According to BEEF-vdW, magnesium iridium silicide (MgIr$_{2}$Si) (Fm$\bar{3}$m, no. 225) has a volume per atom of 13.8 Å3/atom.

At the r²SCAN level, calcium titanium technetium oxide (Ca$_{15}$Ti$_{15}$Tc$_{2}$O$_{48}$) (P1, no. 1) (remark: the magnetic order is undecided) shows a total magnetic moment per atom of 0.03 μB/atom.

According to r2SCAN+rVV10, Li$_{4}$Mg$_{3}$Zn$_{9}$In$_{4}$S$_{20}$ (P1, no. 1) has a total magnetic moment per atom of 0.00 μB/atom.

According to r²SCAN, rhodium telluride (Rh$_{2}$Te$_{3}$) (R$\bar{3}$c, no. 167) has a crystal density of 8.43 g/cm3, an energy relative to competing phases of 11 meV per atom, a cohesive energy E$_{c}$ of 3.97 eV per atom and a Fermi-level density of states of 0.30 per eV per atom.

According to B3LYP, LaCu$_{15}$Zn$_{8}$BeGe$_{7}$S$_{32}$ (P1, no. 1) has a volume per atom of 20.1 Å3/atom.

According to r²SCAN, rubidium gadolinium scandium oxide (Rb$_{2}$GdScO$_{4}$) (P2/c, no. 13) has a G of 54 GPa and a Young's modulus of 136 GPa.

At the r²SCAN level, thorium cobalt silicide (Th$_{7}$Co$_{4}$Si$_{9}$) (P$\bar{6}$, no. 174) shows a crystal density of 8.80 g/cm3, an energy relative to competing phases of 156 meV per atom, a cohesive energy E$_{c}$ of 5.72 eV per atom and a Fermi-level density of states of 0.55 per eV per atom.

At the r²SCAN level, 3R-CuInO$_{2}$ shows an enthalpy of formation of -1.33 eV per atom.

At the r²SCAN level, the (101) surface of Ac3Sb2N (Pnma) shows a specific surface energy of 0.73 J/m².

According to HSE06, CsNaBa$_{2}$Hg$_{2}$Se$_{2}$S$_{2}$F$_{2}$ (C2/m, no. 12) has a calculated smallest direct band-gap energy E$_{g}$,dir of 1.93 eV.

At the r²SCAN level, NaCaLa3O6 (R-3c) shows a volume per atom of 15.2 Å3/atom.

According to r²SCAN, the Hf-Ti-Hg compound Hf$_{7}$Ti$_{2}$Hg$_{6}$ (P$\bar{3}$c1, no. 165) has a calculated energy band gap of 0.00 eV.

According to r2SCAN+rVV10, SiTe2 (I-42d) has a volume per atom of 33.2 Å3/atom.

At the HSE06 level, Zn$_{2}$I$_{3}$Br (Cmc2$_{1}$, no. 36) shows an enthalpy of formation of -0.81 eV per atom.

At the r²SCAN level, scandium indium nitride (Sc$_{4}$InN$_{5}$) (I4/m, no. 87) shows an optical dielectric constant calculated with r2SCAN of 8.70.

According to r2SCAN+rVV10, the (110) surface plane of hafnium zirconium nitride (HfZr$_{2}$N$_{3}$) (I4/mmm, no. 139) has a specific surface energy of 1.89 J/m².

At the HSE06 level, HgC$_{12}$F$_{23}$ (P$\bar{1}$, no. 2) shows a calculated energy band gap of 4.36 eV.

At the r²SCAN level, TaO$_{2}$F (P3$_{1}$21, no. 152) shows a bulk modulus of 122 GPa. Measurements on TaO2F (Pm-3m) find a bulk modulus of 36 GPa.

According to r²SCAN, calcium gallium oxide (Ca$_{3}$GaO) (Pm$\bar{3}$m, no. 221) has a volume per atom of 21.7 Å3/atom.

According to HSE06, Ca5Pb2O8 (Immm) has a calculated smallest direct band-gap energy E$_{g}$,dir of 2.86 eV.

At the HSE06 level, potassium lithium oxide (KLiO) (P4/nmm, no. 129) shows an enthalpy of formation of -1.40 eV per atom.

According to GW (G0W0@r2SCAN), Mg$_{2}$SiSe$_{4}$ (Pnma, no. 62) (start: r²SCAN) has a calculated energy band gap of 3.85 eV.

According to RPBE, the (10$\bar{1}$0) surface plane of scandium sulfide (ScS) (P6$_{3}$/mmc, no. 194) has a nitrogen adsorption energy calculated with the RPBE functional of -0.90 eV.

At the DD-r2SCANH level, P4S3 (Pnma) shows a DD-r²SCANH E$_{g}$(min. direct) − E$_{g}$(fundamental) of 0.05 eV.